First-principles data

Calculations on ZrSe2 (space group P2_1/c) with GFN1-xTB (tight binding) yield an energy relative to the Pca21 structure of -1.36 meV/atom.

With PW91, we obtain for AlYO3 (space group R-3c) ((0001) in-plane biaxial strain of +1%) a computed smallest direct gap of 4.973 eV.